DFT results

r2SCAN+rVV10 predicts that monoclinic GaInAg2Te2Se2 [No. 5] (at 300 kelvin) has a lattice component of thermal conductivity (κ_l) of 0.58 W/(m K), an isotopically pure lattice thermal conductivity of 0.58 W/(m K), a lattice contribution to the thermal conductivity with 100 nm grains of 0.51 W/(m K), a thermal diffusivity α (lattice only) of 0.42 mm²/s, a constant-volume volumetric heat capacity ρc_v of 1.39 MJ/(m³ K) and a mode-heat-capacity-weighted average anharmonic linewidth as a percentage of frequency of 6.5.